DFT results

r2SCAN predicts that FePd₂Cu₅ (Pbam, #55) has a local magnetic moment on Fe of 3.36 μ_B and a local magnetic moment on Pd of 0.16 μ_B.